Formula & Symmetry & Theory & Result \\
\hline
Mg2Zn4Se3Te3 & P3m1 & PET-OMAD-S (machine-learned potential) & elastic modulus C$_{44}$ 14.41 GPa; ν (Hill average) 0.333; speed of sound (longitudinal, polycrystalline) 3.885 km s⁻¹; speed of sound (shear waves, polycrystal) 1.946 km s⁻¹; elastic Debye temperature θ$_{D}$ 217.8 K \\
tetragonal InMgRh$_{2}$ & P4/mmm, No. 123 & PET-OMat-S (machine-learned potential) & elastic modulus C$_{44}$ 78.07 GPa; ν (Hill average) 0.274; speed of sound (longitudinal, polycrystalline) 4.981 km s⁻¹; speed of sound (shear waves, polycrystal) 2.779 km s⁻¹; elastic Debye temperature θ$_{D}$ 364.9 K \\
In4Al3N7 & R3m & PET-MAD-S 1.6 (machine-learned potential) & elastic modulus C$_{44}$ 60.28 GPa; ν (Hill average) 0.302; empirical Vickers hardness estimate 11.24 GPa; speed of sound (longitudinal, polycrystalline) 6.791 km s⁻¹; speed of sound (shear waves, polycrystal) 3.616 km s⁻¹; elastic Debye temperature θ$_{D}$ 507.6 K \\
tetragonal Tl$_{3}$CuAs$_{2}$Se$_{2}$ & P$\bar{4}$m2, No. 115 & PET-OMat-S (machine-learned potential) & elastic modulus C$_{44}$ 26.22 GPa; ν (Hill average) 0.310; speed of sound (longitudinal, polycrystalline) 3.124 km s⁻¹; speed of sound (shear waves, polycrystal) 1.640 km s⁻¹; elastic Debye temperature θ$_{D}$ 177.1 K \\